r2SCAN meta-GGA run on Rb (Im-3m), +0.8% biaxial strain in the (001) plane finished: electronic density of states near the Fermi level (within about 0.2 eV) = 0.825 states/eV per atom, mean Fermi velocity ⟨vF⟩ = 8.181 10⁵ m/s, direction-averaged Drude plasma frequency = 3.814 eV, Drude ħω_p (ab-plane component) = 3.818 eV, ωp ∥ c = 3.808 eV, orientation-averaged ρλ product = 26.54 10⁻¹⁶ Ω m²; vs experimental value: unstrained Rb (Im-3m): plasma energy = 3.65 eV (from optical plasma edge, core polarisation neglected)
r2SCAN meta-GGA run on Pt2Al3 (P-3m1), at 20 GPa finished: electronic density of states near the Fermi level (within about 0.2 eV) = 0.156 states/eV per atom, direction-averaged Drude plasma frequency = 5.801 eV, Drude ħω_p (ab-plane component) = 6.347 eV, ωp ∥ c = 4.516 eV, orientation-averaged ρλ product = 16.22 10⁻¹⁶ Ω m², basal-plane resistivity scaling figure of merit (ρ0λ) = 13.52 10⁻¹⁶ Ω m²
GGA-PBEsol run on rutile RuO2, +2.25% uniaxial strain along [110] finished: electronic density of states near the Fermi level (within about 0.2 eV) = 0.618 states/eV per atom, direction-averaged Drude plasma frequency = 3.665 eV, orientation-averaged ρλ product = 11.17 10⁻¹⁶ Ω m², strain-induced change in total energy = 6.905 meV/atom, uniaxial stress (tension positive) = 9.288 GPa; vs experimental value: unstrained RuO2 (P42/mnm): plasma energy = 5.22 eV (Drude term of Drude-Lorentz fit, bulk)
GGA-PBE run on CaPb3 (Pm-3m) (remark: doubtful) finished: electronic density of states near the Fermi level (within about 0.2 eV) = 0.383 states/eV per atom, mean Fermi velocity ⟨vF⟩ = 4.858 10⁵ m/s
DFT-LDA run on rock-salt ScS, at 2 GPa finished: electronic density of states near the Fermi level (within about 0.2 eV) = 0.469 states/eV per atom, mean Fermi velocity ⟨vF⟩ = 7.968 10⁵ m/s
DFT-LDA run on B2 PdCa finished: electronic density of states near the Fermi level (within about 0.2 eV) = 0.384 states/eV per atom, mean Fermi velocity ⟨vF⟩ = 6.291 10⁵ m/s, direction-averaged Drude plasma frequency = 4.652 eV, orientation-averaged ρλ product = 16.82 10⁻¹⁶ Ω m², Hill shear modulus = 23.77 GPa, Young's modulus E in the Hill approximation = 64.39 GPa
r2SCAN meta-GGA run on gamma-CuTi-type ZrAg finished: electronic density of states near the Fermi level (within about 0.2 eV) = 0.539 states/eV per atom, mean Fermi velocity ⟨vF⟩ = 5.056 10⁵ m/s, direction-averaged Drude plasma frequency = 4.494 eV, Drude ħω_p (ab-plane component) = 4.637 eV, ωp ∥ c = 4.192 eV, orientation-averaged ρλ product = 13.36 10⁻¹⁶ Ω m²
RPBE run on Ta2VN3 (P-6m2) (remark: doubtful) finished: electronic density of states near the Fermi level (within about 0.2 eV) = 0.070 states/eV per atom
GGA-PBEsol run on Ni3CdP (Pm-3m) finished: electronic density of states near the Fermi level (within about 0.2 eV) = 0.446 states/eV per atom, direction-averaged Drude plasma frequency = 3.643 eV, orientation-averaged ρλ product = 14.80 10⁻¹⁶ Ω m²
GGA-PBE run on LaNi2Si2 (I4/mmm) finished: electronic density of states near the Fermi level (within about 0.2 eV) = 0.768 states/eV per atom
r2SCAN meta-GGA run on AuCu3-type YIn3, +0.5% biaxial strain in the (001) plane finished: electronic density of states near the Fermi level (within about 0.2 eV) = 0.420 states/eV per atom, mean Fermi velocity ⟨vF⟩ = 7.583 10⁵ m/s, direction-averaged Drude plasma frequency = 6.520 eV, Drude ħω_p (ab-plane component) = 6.430 eV, ωp ∥ c = 6.696 eV, orientation-averaged ρλ product = 11.12 10⁻¹⁶ Ω m²
GGA-PBEsol run on NiCu (P4/mmm), on the lattice of IrCu finished: electronic density of states near the Fermi level (within about 0.2 eV) = 1.431 states/eV per atom, mean Fermi velocity ⟨vF⟩ = 2.407 10⁵ m/s, spin polarization near the Fermi level = -60.21 %, largest on-site spin moment = 0.351 μ_B, direction-averaged Drude plasma frequency = 5.250 eV, Drude ħω_p (ab-plane component) = 5.363 eV